PET-OMat-S (machine-learned potential) gives V3NbAl2N2 [P3m1, No. 156] ((11-20) in-plane biaxial strain of +1.5%) an elastic strain energy of 5.427 meV/atom and an average in-plane normal stress (+ tensile, − compressive) of 4.611 GPa.
PET-OMat-S (machine-learned potential) predicts that Rb3RhO4 [I4/mmm, No. 139] (-2% [100] uniaxial strain) has an elastic strain energy of 1.602 meV/atom and a stress along the uniaxial loading direction (positive for tension) of -1.234 GPa.
HSE06 predicts that MoCu2 [I4/mmm] has a ΔE_f of 0.3 eV/atom.
MACE-MPA-0 (machine-learned potential) gives CaTlO3 [Pm-3m, No. 221] a ΔE_f of -1.2 eV/atom.
SCAN gives Ca3In2Ge4 [C2/m] (remark: doubtful: it includes the strain energy of another functional's geometry) a ΔE_f of -0.5 eV/atom.
r2SCAN predicts that PdAu3Sn6 [P3m1, No. 156] ((0001) in-plane biaxial strain of -1.6%) (remark: doubtful: the average over energy may be far from the value at the Fermi level itself, and can even change the other way) has a density of states within about 0.2 eV of the Fermi energy of 0.403 states/eV per atom.
r2SCAN gives CoPt2Cu2Al [Fmm2, No. 42] (at 6 GPa) (remark: doubtful: the cells may be in different spin or electronic states, so their differences needn't come from the stated change) a density of states within about 0.2 eV of the Fermi energy of 0.611 states/eV per atom, a spin polarization near E_F of -13.96 % and a maximum local spin moment of 1.806 μ_B.
MS-PBEl predicts that MoW7 [P4/mmm] has a volume of 16 Å^3/atom.
HSE06 predicts that Li4Sr4As3P [Pm, No. 6] has an electron effective mass of 0.44 m0.
r²SCAN+D3(BJ) gives C2H9N4O4As [Cc, No. 9] (at 0.5 GPa) a lowest zone-centre optic mode frequency (negative when imaginary) of 36.77 1/cm.
MACE-MPA-0 (machine-learned potential) predicts that MgSc3Se [Cmmm, No. 65] has a volume of 25 Å^3/atom.
N12-SX gives L12 Pt3Ag [Pm-3m, No. 221] a mean Fermi speed of 6.931 10⁵ m/s.
rev-vdW-DF2 predicts that NbCdI4 [C2/m, No. 12] has a ΔE_f of -0.6 eV/atom.
PET-OMat-S (machine-learned potential) predicts that LaOsAl4 [Pmma, No. 51] has a Voigt–Reuss–Hill shear modulus of 52.08 GPa, a Young's modulus E in the Hill approximation of 130.7 GPa, a Poisson's ratio (Hill) of 0.255, an isotropic aggregate V_P of 5.065 km/s, a shear sound speed (polycrystalline) of 2.905 km/s and an elastic-constant Debye temperature T_D of 356.3 K.
PBEsol gives Au2SnSb [P-6m2, No. 187] a volume of 23 Å^3/atom.
PET-OMat-S (machine-learned potential) predicts that TiPt3Se6Te2 [P3m1, No. 156] (remark: doubtful: it includes the strain energy of another functional's geometry) has a ΔE_f of -0.5 eV/atom.
r2SCAN gives MnNi6Zn [P-6m2, No. 187] a ΔE_f of -0.1 eV/atom.
HSE06 predicts that beta-SnSe [Cmcm, No. 63] has an electron effective mass of 0.18 m0.
r2SCAN gives La2NiGa10 [I4/mmm, No. 139] a ΔE_f of -0.5 eV/atom.
HISS gives C15 HfW2 [Fd-3m] a computed band gap of 0.0 eV.
r2SCAN gives HfO2 [P42/nmc, No. 137] a computed smallest direct gap of 5.373 eV. Experimentally, HfO2 (phase not stated) has a smallest direct gap of 5.9 eV.
optPBE-vdW predicts that EuCo4P3 [P4/mmm, No. 123] has a net spin moment of 0.9 μB per atom.
PBEsol predicts that Pb2SnZnSe4 [Pm] (on the lattice of Pb2SnZnS4) has an E_onset (α = 10 μm⁻¹) of 1.576 eV, a reflectance at 589 nm of 43.26 %, a refractive index at 589 nm of 4.393, an absorption index k at 589 nm of 1.373, a refractive index at 193 nm of 1.303 and an absorption index k at 193 nm of 2.086.
HSE06 gives MgSnSe2 [P4/mmm] (on the lattice of MgPbSe2) a computed band gap of 0.0 eV.